{"formula": "CsAmW2O8", "sg": "C2/c", "xc": "r2SCAN meta-GGA", "electron mass (along b) [m_e]": 45, "electron mass (at 20° from the normal to the ab plane) [m_e]": 46}
{"formula": "AgF", "sg": "P63/mmc", "xc": "r2SCAN meta-GGA", "electron mass (in the ab plane) [m_e]": 0.44, "electron mass (along c) [m_e]": 0.46}